First-principles data

Pd2Si (space group P-62m), dissolved Na, element-rich limits at μi = μi(pure element) or where a vacancy formation energy reaches zero, other compounds neglected
functional: RPBE on r²SCAN geometries
remark: the same calculation in r2SCAN missed its lab check
equilibrium activation energy Q for diffusion via Pd vacancies in the Pd-rich limit, measured from its lowest-energy site: 3.64 eV
equilibrium activation energy Q for diffusion via Pd vacancies in the Si-rich limit, measured from its lowest-energy site: 1.42 eV